| formula | space group | system | method | remark | result |
|---|---|---|---|---|---|
| gadolinium disilicide | P6/mmm | - | DFT (r2SCAN) | - | largest local moment 7.12 μ_B; saturation magnetization 0.00 T; abs(P(EF)) 0.00 %; energy gain of the FM state over the most stable alternative spin configuration -76 meV per magnetic atom |
| Ca2Pt6Ge | C2/m | - | r2SCAN, from the Fermi surface | - | mean plasma frequency 3.48 eV |
| defect chalcopyrite zinc gallium selenide | I-4 | (100) surface | r2SCAN+rVV10 | - | surface energy γ 0.66 J/m2 |
| Zr2Ta2C3 | C2/m | (101) surface | DFT (r2SCAN) | - | surface energy γ 2.27 J/m2 |
| Mg5Pd2 | P6_3/mmc | (10-11) surface | DFT (r2SCAN) | - | WF 3.60 eV |
| ZnGeAsP | Cc | - | hybrid DFT (HSE06) | - | net spin moment 0.00 μB per atom |
| Y2TlPb3 | Cmmm | - | DFT (r2SCAN) | - | volumetric mass density 9.95 g/cc; E_hull (compound itself excluded from the hull) 4 meV/atom; cohesive energy per atom 3.61 eV per atom; DOS at EF 0.46 per eV per atom |
| MnNi4Zn3 | I4/mmm | (101) surface | DFT (r2SCAN) | on the MnNi2Zn side of (101), S next to Mn, H to Mn and Ni | r2SCAN E_act for H2S_ads dissociation 0.00 eV; H2S dissociation TS energy (r2SCAN) -0.449 eV |
| TiCuSi | Pnma | - | DFT (r2SCAN) | - | volume 13.6 Å3/atom |
| GaAlO3 | Pna21 | (011) surface | r2SCAN+rVV10 | may be polar | surface energy γ 1.55 J/m2 |
| NiTeO4 | P21/c | start: r²SCAN | spin-polarised G0W0@r2SCAN (with r2SCAN+U's spin-orbit coupling added) | - | QP gap Eg (G0W0/r2SCAN, with spin-orbit interaction) 2.22 eV; CBM exchange splitting Δex (G₀W₀/r²SCAN + SOC) 0.00 eV; r2SCAN+G0W0+SOC separation between the conduction band edge and the lowest unoccupied d state 1.65 eV |
| Sr4Cu2O7 | P21/c | - | DFT (r2SCAN) | - | volume 13.8 Å3/atom |